crystal	space group	method	result
ordered K0.5Na0.5NbO3	R3m	DFT (r2SCAN)	highest phonon frequency at q = 0 for the cell used in the calculation 924.1 cm^-1
ScYLa2O6	P1	DFT (r2SCAN)	highest phonon frequency at q = 0 for the cell used in the calculation 591.3 cm^-1; mixing energy relative to Y3ScO6 and La3ScO6 in the R-3 structure 12.39 meV atom⁻¹
GaInCdSiO6	R3	DFT (r2SCAN)	highest phonon frequency at q = 0 for the cell used in the calculation 724.6 cm^-1; mixing energy relative to CdIn2SiO6 and CdGa2SiO6 in the R3 structure -22.18 meV atom⁻¹
Be3Sr3Sb2AsH3	R3	DFT (r2SCAN)	highest phonon frequency at q = 0 for the cell used in the calculation 1493 cm^-1; mixing energy relative to SrBeAsH and SrBeSbH in the P3m1 structure 6.993 meV atom⁻¹
ordered Ag2Sn0.5Ge0.5	P1	SevenNet-l3i5 (machine-learned potential)	highest phonon frequency at q = 0 for the cell used in the calculation 121.7 cm^-1; mixing energy relative to Ag2Sn and Ag2Ge in the C2/m structure -0.033 meV atom⁻¹
CuLa5	P4/mmm	SevenNet-l3i5 (machine-learned potential)	highest phonon frequency at q = 0 for the cell used in the calculation 89.31 cm^-1
ordered K0.75Rb0.25SrBi	I4mm	hybrid DFT (HSE06)	highest phonon frequency at q = 0 for the cell used in the calculation 146.6 cm^-1; mixing energy relative to RbSrBi and KSrBi in the P4/nmm structure 0.772 meV atom⁻¹
ordered Ga0.25Sc0.75N	C2/m	DFT (PBEsol)	highest phonon frequency at q = 0 for the cell used in the calculation 641.8 cm^-1